GGA-PBE run on T′-La2CuO4 (space group I4/mmm) finished: formation enthalpy = -2.61 eV atom⁻¹
r²SCAN run on Mn5Na2F12 (space group P1) finished: max. atomic moment = 4.21 μ_B, spontaneous magnetization = 0.00 T, magnetic energy difference ΔE = E_other − EFM (lowest-energy other order) = -16.2 meV per magnetic atom